Computed values

According to SevenNet-l3i5 (machine-learned potential), rhombohedral ordered Ge3.5Si2.5C [#160] has a ΔH_f of 0.3 eV atom⁻¹. According to r2SCAN, rhombohedral lithium cadmium tin bromide Li2CdSnBr6 [#146] has a ΔH_f of -1.3 eV atom⁻¹. According to LDA, Ca6Mg2O [Fm-3m] has a ΔH_f of -0.7 eV atom⁻¹. At the r2SCAN level, trigonal cesium strontium manganese bromide Cs2SrMnBr6 [#164] shows a ΔH_f of -2.0 eV atom⁻¹. According to r2SCAN, trigonal Be3Zn3SeTe5 [#156] has a ΔH_f of -0.5 eV atom⁻¹. At the r2SCAN-L level, monoclinic ordered Hf0.5Ti0.5NiSi4 [#10] (remark: doubtful: it includes the strain energy of another functional's geometry) shows a ΔH_f of -0.3 eV atom⁻¹. According to AM05, BaGa2PbO6 [R-3] (remark: doubtful: it includes the strain energy of another functional's geometry) has a ΔH_f of -1.7 eV atom⁻¹. According to rVV10, monoclinic Ge7C [#8] (remark: doubtful: it includes the strain energy of another functional's geometry) has a ΔH_f of 0.4 eV atom⁻¹. At the r2SCAN level, trigonal Cu-Ga compound Cu2Ga3 [#164] shows a ΔH_f of 0.0 eV atom⁻¹. According to mBEEF, tetragonal Rb5NaSOTe [#99] has a ΔH_f of -1.1 eV atom⁻¹. At the HSE06 level, tetragonal BeH2 (beryllium hydride) [#122] shows a ΔH_f of -0.1 eV atom⁻¹. In experiments on BeH2 (amorphous), the formation enthalpy is -19 kJ/mol. At the LDA level, cubic Laves phase ZrCr2 shows a ΔH_f of 0.0 eV atom⁻¹. At the PET-OMAD-S+D3(BJ) (machine-learned potential) level, orthorhombic Rb3K3Hg3Te2Se [#44] shows a ΔH_f of -0.7 eV atom⁻¹. At the PBEsol level, In4N2AsSb [Pmm2] shows a ΔH_f of 0.2 eV atom⁻¹. At the rVV10 level, trigonal hafnium tungsten selenide HfW4Se10 [#164] shows a ΔH_f of -0.4 eV atom⁻¹. At the HSE06 level, Mn2ReFeB4 [Pm] shows a ΔH_f of -0.2 eV atom⁻¹.